We ran r2SCAN+rVV10 on rhombohedral Ba₂NiRh (R3m) and found that its bare plasma frequency ωpl is 2.22 eV, its root-mean-square Fermi velocity is 4.42 ×10⁵ m/s, its bulk resistivity × electron mean free path is 46.2 ×10⁻¹⁶ Ω m², its ωp,min is 1.53 eV, its plasma frequency along the direction where it is highest is 2.50 eV and its resistivity scaling figure of merit ρλ for the best axis is 35.9 ×10⁻¹⁶ Ω m².
We ran r2SCAN+U+rVV10 on NiPtF2 (R-3m) and found that its magnetic moment on the nickel atom is 1.71 μ_B, its magnetic moment on the platinum atom is 0.50 μ_B and its magnetic moment on the fluorine atom is 0.12 μ_B.
We ran r2SCAN+rVV10 shifted to the HSE06 gap on cubic RbK₂As (Fm3̄m) and found that its refractive index extrapolated to infinite wavelength is 2.46, its electronic dielectric constant is 6.04, its index of refraction n for 589 nm light is 2.88, its energy at which direct absorption first reaches 1 per micrometre is 1.51 eV, its calculated excess of the optical onset over the energy gap is 0.03 eV and its energy at which direct absorption first reaches 10 per micrometre is 2.51 eV.
When Ba2AgZn (P4/mmm) is calculated with r2SCAN, the elastic constant C11 is 42.1 GPa, the elastic constant C12 is 14.1 GPa, the elastic constant C13 is 16.1 GPa, the elastic constant C33 is 40.1 GPa, the elastic constant C44 is 14.7 GPa and the elastic constant C66 is 11.7 GPa.